First-principles data

- Ti-Ir-Ag-Ga compound TiIrAgGa (space group F4̄3m): DFT (LDA) ΔHf -0.40 eV atom⁻¹
- NbTaS3Te (space group P3m1): MS-B86bl (remark: doubtful: it includes the strain energy of another functional's geometry) ΔHf -0.77 eV atom⁻¹
- NaFeSe₃ (sodium iron selenide) (space group R3̄): hybrid DFT (HSE06) ΔHf -0.44 eV atom⁻¹
- K2CN2 (space group C2/m): SCAN (remark: doubtful: it includes the strain energy of another functional's geometry) ΔHf -0.61 eV atom⁻¹
- Al2 As1 In2 N2 P1 (space group Cm): PET-OMat-S (machine-learned potential) ΔHf -0.24 eV atom⁻¹
- Ba-Ag-Sn compound BaAgSn (space group Imm2): r2SCAN+SOC (remark: doubtful: it includes the strain energy of another functional's geometry) ΔHf -0.59 eV atom⁻¹
- O1 Pb5 Sb2 Te1 (space group P4/mmm): hybrid DFT (HSE06) ΔHf -0.22 eV atom⁻¹
- Hf1 S2 Te2 W1 (space group P6̄m2): hybrid DFT (HSE06) (remark: doubtful: it includes the strain energy of another functional's geometry) ΔHf -0.82 eV atom⁻¹
- MoWF₁₀ (molybdenum tungsten fluoride) (space group P1̄): rVV10 ΔHf -2.58 eV atom⁻¹
- Rb₂NbCl₆ (rubidium niobium chloride) (space group Fm3̄m): DFT (PBEsol) ΔHf -1.69 eV atom⁻¹; vs expt.: formation enthalpy = -1619 kJ/mol
- C1 N2 Ti1 V2 (space group I4mm): hybrid DFT (HSE06) (remark: doubtful: it includes the strain energy of another functional's geometry) ΔHf -1.15 eV atom⁻¹
- Sc₂AlP (scandium aluminum phosphide) (space group Cmcm): rVV10 (remark: doubtful: it includes the strain energy of another functional's geometry) ΔHf -0.90 eV atom⁻¹
- BaCuGe3 (space group I4mm): DFT (LDA) (remark: doubtful: it includes the strain energy of another functional's geometry) ΔHf -0.43 eV atom⁻¹
- N1 S1 Sc2 (space group R3̄m): DFT (LDA) ΔHf -2.23 eV atom⁻¹
- Li2Bi2O2SSe (space group P4mm): rVV10 ΔHf -1.22 eV atom⁻¹
- Ni-Ag-Cu-In compound Ni₂AgCuIn₂ (space group P3m1): r2SCAN+rVV10 ΔHf 0.02 eV atom⁻¹